Simulation summary

* MoSeTe (space group P-3m1): rVV10 lowest optical phonon at the zone centre (negative if imaginary) 21.14 cm⁻¹
* tetragonal Hf₂GaBi₃ (space group P4̄m2, no. 115), -4.5% biaxial strain in the (001) plane, other dimensions held: r2SCAN meta-GGA mean distance to the nearest neighbour 2.884 Å, shortest distance from Ga to its first shell of neighbours 2.733 Å, longest distance from Ga to its first shell of neighbours 2.973 Å
* cubic Ti₂NbCu (space group Fm3̄m, no. 225): OFR2 density of states within about 0.2 eV of the Fermi level 0.917 states/eV per atom, mean Fermi velocity 2.698 10⁵ m/s
* monoclinic barium gallate (space group P2₁, no. 4): HSE06 hybrid DFT (remark: without LO-TO splitting) highest zone-center phonon 799 cm-1
* BeZnTe2 (space group Pmc21): HSEsol calculated band gap 2.31 eV
* trigonal discandium carbide (space group P3̄m1, no. 164), -0.5% biaxial strain in the (0001) plane: PET-OMat-S (machine-learned potential) volume 17.9 Å³/atom
* triclinic potassium hydrogen sulfide (space group P1, no. 1): HSE06 hybrid DFT calculated band gap 2.47 eV
* tetragonal MgSr₂Zn (space group P4/mmm, no. 123): MACE-MPA-0 (machine-learned potential) lowest optical phonon at the zone centre (negative if imaginary) 69.40 cm⁻¹
* rhombohedral BaScPdCd (space group R3m, no. 160): DFT (PBEsol) volume 28.1 Å³/atom
* orthorhombic RbBeCl₃ (space group Cmc2₁, no. 36), +0.8% uniaxial strain along [001]: r2SCAN meta-GGA (remark: doubtful: two programs disagree under PBEsol) lattice constant b 13.53 Å
* trigonal GeSi₆C (space group P3m1, no. 156): DFT (PBEsol) lowest optical phonon at the zone centre (negative if imaginary) 67.82 cm⁻¹
* tetragonal GaAlN₂ (space group P4/nmm, no. 129), at 10 GPa: r2SCAN meta-GGA volume 8.5 Å³/atom